Q: What does harmonic transition-state theory on optB88-vdW//rev-vdW-DF2 give for the reaction Ni(cyclo[CCHCHCHCH])(NO)* → Ni(NO)* + cyclo[CCHCHCHCH]* on Ni/Si-terminated NiSi(010) (axes b < a < c) (remark: the same calculation in rev-vdW-DF2 missed its lab check on barriers; an adsorbate's ring lies on the surface, and has nearly left its metal)?
A: The log10 kf(200 °C) in s⁻¹ is 11.3, the log10 kf(300 °C) in s⁻¹ is 11.5 and the log10 kf(400 °C) in s⁻¹ is 11.7.

Q: What does LC-ωPBE-D3(BJ)/SMD//B3LYP-D4 give for Al–N oxidation by Br2(aq) in AlN modeled as the Al(OH)2(H2O)-NH2 cluster (1 M etchant, +3 explicit H2O, multi-step oxidation) (remark: this method missed its lab check; the metal has fewer neighbors than in many solids, so may react far more easily than its film; the metal may hold too few waters; ωB97M-V's barriers on metals are below measured ones)?
A: The maximum Gibbs energy rise from the reactants or any minimum to a later transition state at 25 °C is 99.1 kJ mol⁻¹ and the base-10 logarithm of the per-bond Eyring rate in s⁻¹ at 25 °C and an etchant concentration of 1 mol L⁻¹ is -4.6.